Ag2GaAlSe4 [I-4] by DFT-HSE06 -> total magnetic moment per atom 0.00 μB/atom
BaSF [C2/m] by DFT-r2SCAN -> incompressibility 48 GPa
SnTiRh$_{2}$ [I4/mmm] by DFT-r2SCAN -> RMS Fermi velocity v$_{F}$,rms 3.30 10⁵ m/s, ω$_{p}$ (E ∥ a) 1.80 eV, plasma energy along the b direction 1.80 eV, Drude plasma frequency for E ∥ c 3.82 eV
Hf2ZrN4 [Cmcm], (001) surface by DFT-r2SCAN (remark: may be polar) -> surface energy per unit area 1.89 J/m2
tetragonal strontium tungstate, (0 0 1)-oriented surface by DFT-r2SCAN -> surface energy per unit area 0.54 J/m2
alpha-TiY$_{2}$O$_{5}$ by r²SCAN+rVV10 -> D$_{calc}$ 4.78 g cm⁻³, E$_{hull}$ (compound itself excluded from the hull) -12 meV atom⁻¹, crystal binding energy relative to isolated atoms 7.27 eV/atom
MgCdGe2P4 [I-4] by HSEsol -> enthalpy of formation -0.26 eV/atom
tolovkite (IrSbS), carriers: holes by HSE06 without spin-orbit coupling, averaged at 300 K, over all directions -> average hole effective mass (HSE06, no SOC) 0.457 mₑ
CdCa$_{2}$Se$_{3}$ [Cc] by r²SCAN+rVV10 -> modulus of elasticity in shear 6 GPa, tensile modulus 17 GPa
famatinite-type Cu$_{3}$AsSe$_{4}$ by DFT-r2SCAN -> ρ$_{ph}$(300 K) along the best-conducting direction (r2SCAN, SOC-corrected where applicable) 66.00 uOhm cm
Ba2SrThTe7 [Imm2], (101) surface by r²SCAN+rVV10 -> surface energy per unit area 0.48 J/m2
La3In5O12 [Ia-3d], (110) surface by DFT-r2SCAN -> surface energy per unit area 1.57 J/m2
Y2ThNi [Pnma] by Meep, on r²SCAN -> WGP ER (λ = 193 nm) 9.1 dB, wire-grid transmission for the passed polarisation at 193 nm 24 %
SnIn$_{3}$O$_{6}$ [R$\bar{3}$] by anisotropic Eliashberg theory in r²SCAN -> r2SCAN superconducting critical temperature from the anisotropic Eliashberg equations 0.0 K
ZrSiO4 [I41/amd], temperature: 300 by DFT-r2SCAN -> κ$_{ph}$ ∥ c (300 K, BTE, r2SCAN) 24.16 W/(m K) [experiment: thermal conductivity = 4.05 W/(m K) (zircon, single crystal, along c, 311 K, natural mineral, high vacuum apparatus)]
Al$_{2}$Zn$_{3}$S$_{6}$ [C2] by DFT-HSE06 -> theoretical E$_{g}$ 3.86 eV